{"compound": "Cr2TiS4", "space_group": "C2/m", "method": "r²SCAN", "shear modulus [GPa]": 54.6, "Young's modulus [GPa]": 134, "Poisson ratio": 0.23, "density [g/cm³]": 3.79, "hydrostatic bulk modulus [GPa]": 81.9, "universal anisotropy index": 0.15}
{"compound": "ZnMn3Cr8S16", "space_group": "R3m", "method": "r²SCAN", "shear modulus [GPa]": 39.3, "Young's modulus [GPa]": 103, "Poisson ratio": 0.31, "density [g/cm³]": 3.77, "hydrostatic bulk modulus [GPa]": 89.5, "universal anisotropy index": 0.30}
{"compound": "potassium trifluorochromate(II)", "space_group": "P4/mmm, no. 123", "method": "r2SCAN+U", "shear modulus [GPa]": 27.4, "Young's modulus [GPa]": 72.6, "Poisson ratio": 0.33, "density [g/cm³]": 3.39, "hydrostatic bulk modulus [GPa]": 66.3, "universal anisotropy index": 0.84}
{"compound": "Cu2 Nb1 Ni5", "space_group": "I4/mmm, no. 139", "method": "r²SCAN", "shear modulus [GPa]": 85.2, "Young's modulus [GPa]": 225, "Poisson ratio": 0.32, "density [g/cm³]": 9.28, "hydrostatic bulk modulus [GPa]": 208, "universal anisotropy index": 0.83}
{"compound": "Bi1 O4 Y1", "space_group": "P2₁/c, no. 14", "method": "r²SCAN", "shear modulus [GPa]": 57.0, "Young's modulus [GPa]": 149, "Poisson ratio": 0.30, "density [g/cm³]": 7.46, "hydrostatic bulk modulus [GPa]": 121, "universal anisotropy index": 1.3}
{"compound": "Ga1 Mn2 Mo1 N1", "space_group": "P4/mmm, no. 123", "method": "r²SCAN", "shear modulus [GPa]": 84.2, "Young's modulus [GPa]": 215, "Poisson ratio": 0.28, "density [g/cm³]": 7.59, "hydrostatic bulk modulus [GPa]": 157, "universal anisotropy index": 0.31}
{"compound": "yttrium scandium aluminium garnet", "space_group": "Ia-3d, no. 230", "method": "r²SCAN", "shear modulus [GPa]": 91.8, "Young's modulus [GPa]": 234, "Poisson ratio": 0.27, "density [g/cm³]": 4.46, "hydrostatic bulk modulus [GPa]": 171, "universal anisotropy index": 0.02}
{"compound": "CaMnSi", "space_group": "P4/nmm", "method": "r2SCAN+rVV10", "shear modulus [GPa]": 46.3, "Young's modulus [GPa]": 110, "Poisson ratio": 0.19, "density [g/cm³]": 3.32, "hydrostatic bulk modulus [GPa]": 59.9, "universal anisotropy index": 0.31}
{"compound": "Cu2 O4 Pd1", "space_group": "P-1, no. 2", "method": "r²SCAN", "shear modulus [GPa]": 59.9, "Young's modulus [GPa]": 160, "Poisson ratio": 0.33, "density [g/cm³]": 6.72, "hydrostatic bulk modulus [GPa]": 158, "universal anisotropy index": 0.83}
{"compound": "Sr2Pt3GaSi4", "space_group": "P-4m2", "method": "r²SCAN", "shear modulus [GPa]": 44.0, "Young's modulus [GPa]": 117, "Poisson ratio": 0.33, "density [g/cm³]": 8.46, "hydrostatic bulk modulus [GPa]": 116, "universal anisotropy index": 0.24}
{"compound": "Ca5Ag4Al", "space_group": "P4/mmm", "method": "r²SCAN", "shear modulus [GPa]": 19.6, "Young's modulus [GPa]": 50.7, "Poisson ratio": 0.29, "density [g/cm³]": 4.35, "hydrostatic bulk modulus [GPa]": 40.4, "universal anisotropy index": 0.39}
{"compound": "Cd1 Na2 Pb1", "space_group": "F-43m, no. 216", "method": "r²SCAN", "shear modulus [GPa]": 15.8, "Young's modulus [GPa]": 39.8, "Poisson ratio": 0.26, "density [g/cm³]": 6.07, "hydrostatic bulk modulus [GPa]": 28.1, "universal anisotropy index": 1.3}